[DFT-PBEsol] NiSi(010) (MnP-type) / TaN(111) (rock-salt, 7 atomic layers, N-terminated) / NiSi(010) (MnP-type) stack, listed from the bottom up, matched at 3:10:3 surface cells, strained by up to 2.3%, each crystal's close-packed rows turned from the last one's by 7° then 7° (remark: the same calculation in r2SCAN missed its lab check; an idealized interface; a layer is distorted or partly rebuilt; counted to the lower form of the bare face): interfacial work of adhesion between the TaN and the underlying NiSi = 1.78 J/m2